Task: estimate the HSE06 hybrid DFT result for SrAl2C2 (P-3m1).
Answer: net spin moment 0.00 μB/atom

Task: estimate the r2SCAN meta-GGA result for Sr2Mn3O8 (R-3m) (remark: the magnetic order is undecided).
Answer: net spin moment 0.00 μB/atom